First-principles data

Ni<sub>8</sub>Co<sub>3</sub>Fe (P-31m, No. 162), Cu<sub>Ni</sub> (next to 3 Fe and 9 Ni), 1 in 24 by r²SCAN+rVV10 → average DOS within approximately ±0.4 eV of the Fermi level 0.905 states/eV per atom, spin polarization P close to the Fermi level -66.67 %, total magnetic moment per cell 41.02 μB, maximum spin magnetic moment on a single atom 3.094 μB
Ni<sub>2</sub>Nb (P6<sub>3</sub>/mmc, No. 194), neutral V<sub>Ni</sub> (site 2 of 2), 36-atom cell by r2SCAN → average DOS within approximately ±0.4 eV of the Fermi level 1.313 states/eV per atom
SnCoGe (F-43m), (110) surface, 6.2 Å film by r2SCAN → workfunction 4.6 eV
Ca<sub>6</sub>S<sub>5</sub> (C2/m, No. 12), N<sub>S</sub> (site 3 of 3), 1 in 15 by r²SCAN+D3(BJ) → ΔE<sub>sub</sub> 3.0 eV
Zn<sub>5</sub>Ni<sub>3</sub>La<sub>2</sub> (P-4m2, No. 115) by AM05 → average DOS within approximately ±0.4 eV of the Fermi level 0.689 states/eV per atom
AlCo<sub>2</sub>Zr<sub>2</sub> (Immm, No. 71), (100)-oriented surface, 6.0 Å film by r2SCAN → workfunction 4.3 eV
CaSr<sub>4</sub>O<sub>5</sub> (I4/m, No. 87) by PBEsol → frequency of the lowest Γ-point optical mode (negative values denote imaginary frequencies) 120.1 1/cm
Ga<sub>2</sub>Mg<sub>3</sub>Ba (P-1, No. 2), neutral V<sub>Mg</sub> (next to 4 Ga and 5 Mg), 36-atom cell, from the pure elements by AM05 (remark: doubtful: it includes the strain energy of another functional's geometry) → formation energy 1.5 eV
Zn<sub>3</sub>HgTe<sub>4</sub> (P1, No. 1), Se<sub>Te</sub> (site 4 of 4), 1 in 16 by LDA (remark: doubtful: it includes the strain energy of another functional's geometry) → ΔE<sub>sub</sub> -0.2 eV
ZrTi3N4 (I4/mmm), (100) surface, 10.8 Å film by PBEsol → E<sub>surf</sub> 1.4 J m-2
Cu<sub>2</sub>Pd<sub>3</sub>Sr (P6/mmm, No. 191) by PBEsol → atomic volume 17 Å^3/atom
AgCsTeCl<sub>6</sub> (P312, No. 149), (11-20)-oriented surface, 6.9 Å film by HISS → calculated bandgap 3.8 eV
Ge<sub>2</sub>Si<sub>5</sub>C (Amm2, No. 38) by HSE06 → average DOS within approximately ±0.4 eV of the Fermi level 0.035 states/eV per atom
Al<sub>2</sub>BaTe<sub>4</sub> (P4/nbm, No. 125), (100)-oriented surface, 12.7 Å film by r2SCAN → calculated bandgap 2.3 eV
AuMg<sub>2</sub>BaSi (I4mm, No. 107) by rMS-RPBEl (remark: doubtful: it includes the strain energy of another functional's geometry) → formation energy per atom -0.5 eV per atom
ZrPbO<sub>3</sub> (R-3c, No. 167) by LDA (remark: doubtful: it includes the strain energy of another functional's geometry) → formation energy per atom -2.8 eV per atom
Cu<sub>2</sub>LaP<sub>2</sub> (I4/mmm, No. 139), (100)-oriented surface, 7.7 Å film by PBEsol → workfunction 4.2 eV
Ga<sub>4</sub>Rh<sub>5</sub>Ta (P4/mmm, No. 123), neutral V<sub>Rh</sub> (14-fold site), 40-atom cell by v2-sregTM → average DOS within approximately ±0.4 eV of the Fermi level 0.394 states/eV per atom
Ba4AgIn (P4/mmm), (101) surface, 7.9 Å film by SOGGA → average DOS within approximately ±0.2 eV of the Fermi level 1.108 states/eV per atom
Cd5ZnS2Se4 (P31m), (10-10) surface, 18.9 Å film by r²SCAN-L → E<sub>vac</sub> − E<sub>VBM</sub> 5.8 eV
AlAg (P3m1, No. 156) by mBEEF → average DOS within approximately ±0.4 eV of the Fermi level 0.278 states/eV per atom
Ga<sub>3</sub>In<sub>5</sub>Te<sub>4</sub>Se<sub>4</sub> (P3m1, No. 156), As<sub>Se</sub> (site 2 of 4), 1 in 12 by rVV10 → ΔE<sub>sub</sub> 1.0 eV
Ru<sub>2</sub>YCP (Cmcm, No. 63), (100)-oriented surface, 7.5 Å film by PBEsol → E<sub>surf</sub> 2.3 J m-2
Nb<sub>4</sub>Hf<sub>3</sub>C<sub>2</sub>N<sub>5</sub> (P1, No. 1), O<sub>N</sub> (site 3 of 5), 1 in 10 by r²SCAN+rVV10 (remark: doubtful: the cells may differ in a second way, such as a distortion that only some of them made, so their differences needn't come from the stated change) → average DOS within approximately ±0.4 eV of the Fermi level 0.280 states/eV per atom